Calculated properties

PET-OMAD-S (machine-learned potential) run on AlIn₃GaN₅ (R3m, No. 160), -2.25% uniaxial deformation along [112̄0], cell otherwise fixed finished: E(ε) − E(0) = 5.402 meV/atom, uniaxial tensile stress (negative in compression) = -5.722 GPa